Calculated properties

formula, case, functional, remark, direct multiphonon capture cross-section at 300 K (electron capture at charge 0) [cm²]
Si, "N-O pair (N_i–O_i), total magnetic moment 1 μB for q = 0 and 0 μB for q = -1", DD-r2SCAN + one-dimensional multiphonon theory with HSE06 coupling, "one charge is never the lowest (negative U); such values missed their lab check badly, and real capture can be far faster", 3.1e-14